Simulation summary

bare Cu(100), ordered monolayer of the phosphonic acid C2H7O3P (R-PO(OH)2 → RPO3H* + ½ H2, R = ethyl) by r2SCAN+rVV10 on rev-vdW-DF2 geometries (remark: not checked against measurements; a small difference, which magnifies errors) → ΔE per added molecule (3.94 → 4.51 molecules/nm², ΔE < 0 favorable) -2.5 eV